Simulation summary

Hf₃ZrPd₂ [P4mm, #99] | HSE03 | calculated VBM–CBM gap: 0.00 eV
LuZrTi₂P₂ [I4mm, #107] | PBEsol+DMFT | calculated VBM–CBM gap: 0.00 eV
AgSi [Immm, #71] | DFT-LDA | calculated VBM–CBM gap: 0.00 eV
Ti₂Bi₅Se₁₂ [C2/m, #12] | r²SCAN | calculated VBM–CBM gap: 0.00 eV
Ba₄O₃F₂ [C2/m, #12] | DD-RSH-CAM | calculated VBM–CBM gap: 6.11 eV
CdBe₄S₂Se₃ [Imm2, #44], +3% strain applied along the [010] axis | DFT-LDA | calculated VBM–CBM gap: 1.86 eV
Sr3SSe2 [P-3m1], -0.5% uniaxial strain along [1-100] | r²SCAN | calculated VBM–CBM gap: 2.66 eV
InVO₄ [Cmcm, #63], -1.6% strain applied along the [100] axis | r²SCAN | calculated VBM–CBM gap: 3.63 eV
CaIn₂PbBr₆ [R3, #146], +3% strain applied along the [0001] axis | sX-LDA | calculated VBM–CBM gap: 3.39 eV
HfTiSe₂Te₂ [Pm, #6], (100)-plane biaxial strain: +1.5%, cell clamped out of plane | HSE06+D3(BJ) | calculated VBM–CBM gap: 0.00 eV
NbV2C2 [R-3m] | HSE | calculated VBM–CBM gap: 0.00 eV
CoAsO₄ [C2/m, #12] | HSE06+D3(BJ) | calculated VBM–CBM gap: 4.29 eV
K2Na2TiTe4 [C222] | HSE | calculated VBM–CBM gap: 2.19 eV
LaRhPt [Imma, #74] | PBEsol+DMFT | calculated VBM–CBM gap: 0.00 eV
MgCu₂O₄ [I4₁/a, #88] | AM05 | calculated VBM–CBM gap: 0.49 eV
Rb₂BaPtO₄ [I4̄m2, #119], constrained to the K₂BaPtO₄ lattice | HSE (remark: doubtful) | calculated VBM–CBM gap: 0.47 eV
Cs2KRbAu2P2 [Pm], at 2 GPa | GW (G₀W₀@r²SCAN) | calculated VBM–CBM gap: 1.59 eV
CaMoAsO6 [P312], on the lattice of BaMoAsO6 | PBEsol+DMFT | calculated VBM–CBM gap: 0.00 eV
Cd₃Be₂S₄Te [R3m, #160] | HSE | calculated VBM–CBM gap: 1.91 eV
KTaO₃ [Pm3̄m, #221] | DFT-LDA | calculated VBM–CBM gap: 2.07 eV; vs expt.: band gap 3.5 eV (perovskite, approximate)
Ti₂VSi₂ [P4/mbm, #127], uniaxial ε_[110] = +1%, ε_⊥ = 0 | GGA-PBEsol | calculated VBM–CBM gap: 0.00 eV
PdAuIn₂ [P4/mmm, #123], P = 15 GPa | PBEsol+SOC | calculated VBM–CBM gap: 0.00 eV
Mo₂H [C2/m, #12] | HSE | calculated VBM–CBM gap: 0.00 eV
Ag₄SnSb [P4/mmm, #123], (110)-plane biaxial strain: +1.5%, cell clamped out of plane | HSE | calculated VBM–CBM gap: 0.00 eV